Formula, System, Theory, Remark, Result
"SiO2(101) (α-cristobalite, single SiOH: 4.9 nm⁻²)", "C atom (in a molecule with no bond to the surface; bonded to 2 O and C) of intact adsorbed CF3COOH, coverage 0.61 per nm²", r²SCAN ΔSCF on r²SCAN+rVV10 geometries, "not checked against measurements; less sure, as electrons probably drifted into a level that the hole pulls down", C 1s core-level shift with respect to C bound to 2 O and another C in gaseous CF3COOH -0.55 eV; core-hole screening contribution to the C 1s binding energy shift with respect to C bound to 2 O and another C in gaseous CF3COOH -1.03 eV
"Ru(0001)-p(2×2)-O (θ = 1/4, hcp sites)", "C atom (bonded to H, O and C, and to Ru of the surface) of intact adsorbed benzaldehyde, coverage 0.99 per nm²", RPBE ΔSCF on r²SCAN+rVV10 geometries, not checked against measurements; a bond of the surface opens, "core-level C 1s binding-energy shift (relative to C bonded to H, O and C in gaseous benzaldehyde, after adding the adsorbate-free surface's work function) -2.61 eV"